With DFT-r2SCAN, we obtain for MgGa₂O₂ (space group I4₁/amd) a density of 4.61 g/cm³, an energy above competing phases of 356 meV/atom, a cohesive energy of 4.17 eV/atom and a states at Fermi level of 0.18 per eV per atom.

With DFT-r2SCAN, we obtain for Mg2NbN3 (space group Imm2) a net moment of 0.00 μB/atom.

Calculations on VB₂O₄ (space group P2₁) with r2SCAN+U yield a largest atomic moment of 2.23 μB, a magnetisation of 0.00 T and a lead of parallel spins over the best other order of -15.3 meV per magnetic atom.

With DFT-r2SCAN, we obtain for Ba₂GeSiP₄ (space group Cmc2₁) a volume of 26.8 Å³/atom.

With DFT-r2SCAN, we obtain for the (130) surface of CuMn₂S₃ (space group Ibam) a work function of 5.86 eV.

Calculations on Y₂RuO₅ (space group P2₁/c) with r2SCAN+rVV10 yield a calculated band gap of 0.65 eV.

Calculations on Nb₂OTe₂ (space group P2₁/m) with r2SCAN+rVV10 yield an energy of formation of -1.21 eV/atom.

Calculations on Y₃ScP₄ (space group Pm3̄m) with DFT-HSE06 yield a calculated band gap of 0.00 eV.

Calculations on SrW4Ge (space group Pmm2) with DFT-r2SCAN yield a net moment of 0.00 μB/atom.

With DFT-r2SCAN, we obtain for RuTaO₄ (space group I4₁md) a density of 8.54 g/cm³, an energy above competing phases of 33 meV/atom and a cohesive energy of 6.49 eV/atom.

With r2SCAN+U, we obtain for Cu₂B₂O₅ (space group C2/m) a largest atomic moment of 0.72 μB, a magnetisation of 0.00 T and a lead of parallel spins over the best other order of -19.3 meV per magnetic atom.

Calculations on the (100) surface of magnesium scandium selenide spinel with r2SCAN+rVV10 (remark: may be polar) yield a surface energy of 0.84 J/m2.

With r2SCAN+rVV10, we obtain for MgNiFeSnSe4 (space group P63mc) a volume of 20.1 Å³/atom.

With DFT-r2SCAN, we obtain for Zr₃Pt₄Sb₄ (space group P4̄3m) an energy of formation of -0.99 eV/atom.

Calculations on Sr₂VO₄F (space group P2₁/c) with DFT-r2SCAN yield an energy of formation of -3.34 eV/atom.

With DFT-r2SCAN, we obtain for GaCl3 (space group R-3c) a shear modulus of 28 GPa and a Young's modulus of 68 GPa.